Calculated properties

Task: estimate the r2SCAN+rVV10 result for C12H8F3N3O (P-1, No. 2).
Answer: cell volume per atom 10 Å³/atom

Task: estimate the r2SCAN result for K3LuB24 (Amm2).
Answer: bare conduction-electron plasma energy Ep 2.92 eV, smallest principal value of unscreened ħω_p 1.41 eV, energy of the lowest plasmon mode 1.40 eV, width of the transparent window on the high-energy side of the plasmon 0.00 eV, solar absorptance of an opaque sample 66 % and daylight transmission at 10 nm thickness 76 %

Q: What does r2SCAN+rVV10 shifted to the HSE06 gap give for Rb2Ag2TiSe4 (C222, No. 21)?
A: The calculated energy difference ΔE (absorption onset minus band gap) is 0.51 eV, the direct optical absorption onset E_onset at 10 μm⁻¹ is 2.98 eV, the direct optical absorption coefficient α at λ = 589 nm is 0.00 per μm and the η_max of an ideal 0.5 μm thick solar cell (direct transitions only) is 9.0 %.

Q: What does r2SCAN give for ZrNbC2 (R-3m)?
A: The CIE L* is 62, the CIELAB a* (+ red, − green) is 1, the b* coordinate in CIELAB colour space is -12 and the chroma (C*ab) is 12.

Task: estimate the r2SCAN+U result for ZnMnP2O7 (P21/c, No. 14).
Answer: electron effective mass 0.49 m_e

Task: estimate the r2SCAN result for Zn3Al2S6 (R3, No. 146).
Answer: dE_g/dP 98.9 meV/GPa, calculated ∂Eg/∂(ln V) -5.29 eV, calculated volume deformation potential of the minimum direct band gap -5.32 eV and incompressibility K 53.4 GPa

Q: What does r2SCAN shifted to the HSE06 gap with spin–orbit coupling give for CsRb2AlBi2 (Ibam)?
A: The calculated energy difference ΔE (absorption onset minus band gap) is 0.02 eV, the direct optical absorption onset E_onset at 10 μm⁻¹ is 1.36 eV, the direct optical absorption coefficient α at λ = 589 nm is 22 per μm and the η_max of an ideal 0.5 μm thick solar cell (direct transitions only) is 9.0 %.

Task: estimate the r2SCAN shifted to the HSE06 gap result for ZnB2S4O16 (P21/c, No. 14).
Answer: n(589 nm) at 57° from the a axis 1.59, refractive index n along [010] at λ = 589 nm 1.60 and refractive index at 589 nm at 29° to the c axis 1.62

Task: estimate the r2SCAN+U+rVV10 result for BaFe2Cl8 (C2/c, No. 15).
Answer: mean net atomic charge of Ba from Bader analysis 1.63 e, mean net atomic charge of Fe from Bader analysis 1.62 e and mean net atomic charge of Cl from Bader analysis -0.61 e

Q: What does r2SCAN with spin–orbit coupling give for KAgScCl5 (C2/c, No. 15)?
A: The spin-orbit-induced spin splitting in the valence band is 0.00 meV, the valence-band linear Rashba/Dresselhaus spin-splitting coefficient is 0.00 eV Å, the conduction-band spin splitting is 0.00 meV and the CB spin-splitting coefficient α is 0.00 eV Å.

Q: What does r2SCAN+U give for FrV(SO4)2 (P-3, No. 147)?
A: The net magnetization is 0.12 T.

Task: estimate the r2SCAN result for V4Co5As5 (I-4, No. 82).
Answer: dE_g/dP 2.2 meV/GPa, calculated ∂Eg/∂(ln V) -0.40 eV, calculated volume deformation potential of the minimum direct band gap -0.73 eV and incompressibility K 176 GPa

Q: What does r2SCAN give for Sr3CaMn2O5S2 (I-4m2, No. 119)?
A: The 3d orbital population per Mn atom (occupied states) is 5.0, the normalized first moment of the occupied Mn 3d projected density of states about the VBM is -2.94 eV, the 2p orbital population per O atom (occupied states) is 5.2, the normalized first moment of the occupied O 2p projected density of states about the VBM is -3.32 eV, the 3p orbital population per S atom (occupied states) is 5.4 and the normalized first moment of the occupied S 3p projected density of states about the VBM is -1.99 eV.

Q: What does r2SCAN give for Ca2Ag3TaO6 (C2/m)?
A: The 4d orbital population per Ag atom (occupied states) is 9.7, the normalized first moment of the occupied Ag 4d projected density of states about the VBM is -2.65 eV, the 5d orbital population per Ta atom (occupied states) is 2.3, the normalized first moment of the occupied Ta 5d projected density of states about the VBM is -4.15 eV, the 2p orbital population per O atom (occupied states) is 5.1 and the normalized first moment of the occupied O 2p projected density of states about the VBM is -2.76 eV.

Q: What does r2SCAN give for LaMg9Ga3 (C2/m)?
A: The formation energy from the elements is -0.2 eV per atom.

Task: estimate the r2SCAN result for La3Pt3In8 (C2/m, No. 12).
Answer: 5d orbital population per La atom (occupied states) 2.2, occupied La 5d band center relative to the Fermi level -2.48 eV, 4f orbital population per La atom (occupied states) 0.2, occupied La 4f band center relative to the Fermi level -1.59 eV, 5d orbital population per Pt atom (occupied states) 9.0 and occupied Pt 5d band center relative to the Fermi level -3.26 eV

Task: estimate the r2SCAN+rVV10 shifted to the HSE06 gap result for K2Ag2TiS4 (C222, No. 21).
Answer: refractive index at 589 nm for light polarized along a 2.42, refractive index n along [010] at λ = 589 nm 2.38 and real part of the refractive index for E ∥ c at 589 nm 2.41

Task: estimate the r2SCAN result for BaPt5Sn2 (Immm, No. 71).
Answer: imaginary part of the interband dielectric function at 3 eV 8.6 and imaginary part of the interband dielectric function at 5 eV 6.3

Task: estimate the r2SCAN result for NbVMo3 (Cmcm).
Answer: mean Bader atomic volume of niobium 14.6 Å3, mean Bader atomic volume of vanadium 11.1 Å3 and mean Bader atomic volume of molybdenum 17.3 Å3

Task: estimate the r2SCAN result for Zr3Cu2Zn (P4/mmm, No. 123).
Answer: Zr–Cu nearest-neighbor distance 2.80 angstrom and Zr–Zn nearest-neighbor distance 2.87 angstrom

Q: What does r2SCAN give for Sr2Pd2Ag (C2/c)?
A: The imaginary part of the interband dielectric function at 3 eV is 7.7 and the imaginary part of the interband dielectric function at 5 eV is 4.1.

Task: estimate the r2SCAN result for Ca2Co2Ge2N (C2/m, No. 12).
Answer: plasma energy ħω_p 1.99 eV, root-mean-square Fermi velocity 2.34 ×10⁵ m/s, ρ0λ product 33.1 ×10⁻¹⁶ Ω m², lowest plasma frequency ωp 1.23 eV, maximum plasma frequency 2.39 eV and ρλ product along the best axis 23.9 ×10⁻¹⁶ Ω m²

Q: What does r2SCAN give for TaWB (Cmcm)?
A: The bandgap calculated with spin–orbit coupling (SOC) is 0.00 eV.

Q: What does r2SCAN give for BaYPd2P2 (P-3m1, No. 164)?
A: The bulk modulus B is 94 GPa.

Q: What does r2SCAN give for In8Sb (I4/mmm)?
A: The In 5s PDOS at EF (states/eV/In atom) is 0.12, the In 5p PDOS at EF (states/eV/In atom) is 0.32, the Sb 5s PDOS at EF (states/eV/Sb atom) is 0.085 and the Sb 5p PDOS at EF (states/eV/Sb atom) is 0.46.

Q: What does r2SCAN give for Pd5AgBi2 (I4/mmm)?
A: The absorption cross section per unit volume of a small sphere in water from 400 to 700 nm is 15 μm²/μm³ and the absorption cross section per unit volume of a small sphere in water from 700 to 1350 nm is 4.4 μm²/μm³.

Q: What does r2SCAN+rVV10 give for C8H12N2NiO4S2 (P21, No. 4)?
A: The mean Bader atomic volume of nitrogen is 9.8 Å3, the mean Bader atomic volume of hydrogen is 6.0 Å3, the mean Bader atomic volume of nickel is 9.0 Å3, the mean Bader atomic volume of carbon is 7.2 Å3, the mean Bader atomic volume of oxygen is 16.0 Å3 and the mean Bader atomic volume of sulfur is 26.4 Å3.

Task: estimate the r2SCAN+rVV10 result for Y8GeTe3S3 (R-3m, No. 166).
Answer: second-order elastic constant C11 130 GPa, second-order elastic constant C12 36.8 GPa, second-order elastic constant C13 49.2 GPa, second-order elastic constant C33 111 GPa, second-order elastic constant C44 52.7 GPa and second-order elastic constant C14 -18.3 GPa

Task: estimate the r2SCAN+U result for Li2AgCrCl6 (R3, No. 146).
Answer: on-site magnetic moment m_Cr 2.77 Bohr magnetons

Q: What does r2SCAN+rVV10 give for BiRhBr6 (C2, No. 5)?
A: The calculated direct gap Eg^dir is 1.57 eV and the bandgap calculated with spin–orbit coupling (SOC) is 1.31 eV.

Task: estimate the r2SCAN+rVV10 result for C4H14Li2O12P4 (C2/c, No. 15).
Answer: volumetric mass density 1.94 g/cc

Task: estimate the r2SCAN result for Sc2RhAs2 (P63/mmc).
Answer: mean Bader atomic volume of scandium 11.1 Å3, mean Bader atomic volume of rhodium 18.9 Å3 and mean Bader atomic volume of arsenic 25.0 Å3